{"compound": "monoclinic Ba2H7Tc", "space_group": "Cm", "method": "B1WC", "calculated E_g^dir [eV]": 2.875}
{"compound": "rhombohedral KSSeY", "space_group": "R3m", "method": "WC", "calculated E_g^dir [eV]": 2.640}
{"compound": "1T-GeS2", "method": "HSE06+D3(BJ)", "calculated E_g^dir [eV]": 2.081}
{"compound": "monoclinic CaK2S4Sn2", "space_group": "C2/m", "system": "+3.6% biaxial strain in the (100) plane", "method": "r2SCAN0+SOC", "calculated E_g^dir [eV]": 2.376}